Q: What does DFT-PBEsol give for TaV2Co5 (space group Cmmm)?
A: The mean distance from Ta to its 12 nearest neighbours is 2.603 Å.

Q: What does r2SCAN+SOC give for PtCu6 (space group R-3) (remark: doubtful: it includes the strain energy of another functional's geometry)?
A: The energy of formation is -0.08 eV/atom.

Q: What does hybrid DFT (HSE06) give for a slab model of the (010) surface of BaRh2In5 (around 8 Å in thickness, indices relative to the ordered structure's axes, outermost In exchanged for Ga)?
A: The computed band gap is 0.00 eV.

Task: estimate the DFT (LDA) result for Sr2NiPdIn2 (space group Pmn21).
Answer: computed band gap 0.00 eV

Task: estimate the GAM result for the point defect Mo_Ta in TaFe4Zn (space group F-43m) (1 of 4 replaced) (remark: doubtful).
Answer: substitution energy 0.62 eV

Task: estimate the DFT (r2SCAN) result for Al substituting for Co in Ta4RhCo (space group P4/mcc) (1 in 4).
Answer: lattice constant a 6.213 Å, lattice constant c 5.091 Å, mean distance from the doped site to its 10 nearest neighbours 2.645 Å and change in volume per atom 1.489 %

Q: What does hybrid DFT (HSE06) give for the (100) facet of RhAl8 (space group I4/mmm) (t_film = 8.4 Å) (remark: doubtful: it includes the strain energy of another functional's geometry)?
A: The surface energy is 1.06 J/m2.

Task: estimate the BEEF-vdW result for the point defect O_P (site 2 of 6) in ordered W0.25Mo0.75P1.5As0.5 (space group Cm) (1 of 18 replaced).
Answer: density of states within about 0.4 eV of the Fermi level 0.267 states/eV per atom

Q: What does DFT (r2SCAN) give for Au2In3Sb (space group P-4m2)?
A: The energy of formation is -0.21 eV/atom.

Q: What does DFT (r2SCAN) give for MoGaO4 (space group I41/a)?
A: The net moment is 0.17 μB/atom.

Task: estimate the SevenNet-0 (machine-learned potential) result for HfNbMnCo (space group F-43m) (remark: without LO-TO splitting).
Answer: top optical phonon 155 cm-1

Task: estimate the r2SCAN+D3(BJ)-ATM result for the point defect S_Ga[0] (next to 1 Ga, 2 S and 1 Se) in a sheet of ordered GaSe0.5S0.5 (32-atom supercell) (remark: doubtful).
Answer: ionization energy 5.85 eV